First-principles data

compound & space group & functional & energy separation between the two highest valence bands [eV] \\
\hline
C$_{10}$H$_4$ClNO$_2$S$_2$ & Pnma & r2SCAN+rVV10 & 0.00 \\
Pb$_2$InTaO$_6$ & C2/m & DFT-r2SCAN & 0.56 \\
Ba4SnAs4 & P42/nmc & r2SCAN+rVV10 & 0.00 \\
C$_{15}$H$_{10}$Br$_2$N$_2$O$_2$ & P$\bar{1}$ & r2SCAN+rVV10 & 0.14 \\
GaH4Br & P1 & r2SCAN+rVV10 & 1.27 \\
ordered Ba$_{0.5}$Ca$_{0.5}$As & P$\bar{6}$2m & r2SCAN+rVV10 & 0.00 \\
K2NaIrF6 & I4/m & DFT-r2SCAN & 0.00 \\
Rb2K2Au2O & Immm & DFT-r2SCAN & 0.09 \\
CaY$_2$O$_4$ & Fd$\bar{3}$m & DFT-r2SCAN & 0.00 \\
Li$_2$Ba$_2$ThS$_5$ & C2/m & r2SCAN+rVV10 & 0.06 \\
NbO2F & Imma & DFT-r2SCAN & 0.00 \\
CaGeSeO6 & P312 & DFT-r2SCAN & 0.02 \\
SrCaZnP2 & Cmc21 & DFT-r2SCAN & 0.31 \\
K3Y3TiS8 & R-3m & r2SCAN+rVV10 & 0.00 \\
TlCaIO$_6$ & P$\bar{3}$1c & DFT-r2SCAN & 0.00 \\
Sr2NH & Fd-3m & DFT-r2SCAN & 0.00 \\
Ba$_4$Ge$_3$S$_9$Cl$_2$ & P6$_3$ & r2SCAN+rVV10 & 0.00 \\
Ta$_3$SeIBr$_6$ & P3m1 & r2SCAN+rVV10 & 0.00 \\
SrSiN$_2$ & Cmce & DFT-r2SCAN & 0.12 \\
Li3As11 & Cm & DFT-r2SCAN & 0.44 \\
La2Ti3O9 & C2/m & DFT-r2SCAN & 0.00 \\
ZnScInTe$_3$ & Cmcm & r2SCAN+rVV10 & 0.38 \\
NaAl$_{11}$O$_{17}$ & R3m & DFT-r2SCAN & 0.00 \\
Hg$_3$HfTe$_2$F$_6$ & P$\bar{3}$m1 & r2SCAN+rVV10 & 0.00 \\
RbF·H$_2$O & Pnma & DFT-r2SCAN & 0.00 \\
K$_3$Pr$_2$SmO$_6$ & C2/m & DFT-r2SCAN & 0.00 \\
Y12Ge5S28 & P1 & DFT-r2SCAN & 0.01 \\
AlCl3·6H2O & R-3c, #167 & r2SCAN+rVV10 & 0.08 \\
C$_4$H$_8$BF$_4$N$_5$ & P$\bar{1}$ & r2SCAN+rVV10 & 0.01 \\
RbNaCdCl$_4$ & P2$_1$/m & r2SCAN+rVV10 & 0.00 \\
Cs$_3$RbOCl$_2$ & Immm & r2SCAN+rVV10 & 0.31 \\
C$_{12}$H$_{44}$Cl$_6$N$_6$O$_4$ & P$\bar{1}$ & r2SCAN+rVV10 & 0.00 \\